{"compound": "first transition state for aqueous cleavage of the Y-O bond in Y(OH)F(H₂O)-OY(OH)₂(H₂O), a cluster model of Y₂O₃, by H₂O₂ with its O-O bond intact", "system": "3 further explicit waters, etchant at 1 mol/L, a path on which the metal first binds the new group; at this point: Y-O forms and H transfer", "method": "B3LYP-D4/C-PCM", "angle θ between the incipient bond and the bond to the leaving group (LG) [degrees]": 72}